| crystal | space group | system | functional | computed Eg [eV] |
|---|---|---|---|---|
| trigonal AlGa5P4As2 | P3m1 | uniaxial strain ∥ [11-20]: -1.6% | PBEsol | 0.22 |